Simulation summary

(101) surface of α-cristobalite SiO2 with 4.9 Q³ silanols/nm², band of the Si-O stretch of OH bonded to Ru and Si (mixed with the C-C stretch of CH2 bonded to two C; 2 modes per cell) at the reacting site after the step Ru(chd)(CO)3 → Ru(chd)(CO)2* + CO (chd = 1,3-cyclohexadiene), 1.6 nm² supercell / r²SCAN+rVV10 (remark: not checked against measurements; the product may have lower forms) / IR intensity per cell from the dynamic dipole normal to the surface: 120 km/mol
pristine aluminum (111) substrate, Cl atom (bonded to Mo, and to Al of the surface; one of 4 alike) of intact adsorbed MoCl5, adsorption density 0.91 nm⁻² / RPBE ΔSCF on r²SCAN+rVV10 geometries (remark: not checked against measurements; may be in another magnetic state) / Cl 2p3/2 BE shift (after adding the work function of the surface without adsorbates, reference: Cl attached to H in HCl vapor): -5.37 eV
V_O near the a-Al2O3/β-Ga2O3(-201) interface, site in the amorphous Al2O3 film, 1.4 Å off interface 1, CN = 3 (Al) / r2SCAN (remark: one site in one model; a lower structure may be missing; the same calculation in HSE06 missed its lab check) / defect effective U parameter centered on charge state +1: -0.53 eV
amorphous gallium zinc oxide with an atomic Ga:Zn ratio of 5:1, Ga atom (bonded to 4 O; 3.30 Å from the defect) at interstitial H (charge -1; as a hydroxyl; nearest metals Zn at 2.3 Å, Ga at 2.3 Å, Ga at 2.4 Å, Ga at 2.7 Å and Ga at 3.0 Å) / r2SCAN (remark: not checked against measurements; a learned potential made the glass; metals trap two of the electrons; includes a lasting rearrangement of the glass; without the cell's charged background, about 0.2 eV higher per unit of positive charge; with the core hole its sign may differ) / Ga 1s binding energy shift without final-state effects, relative to the Ga average in the defect-free film: 0.14 eV / defect-induced initial-state shift in the Ga 1s binding energy of the same atom: 0.06 eV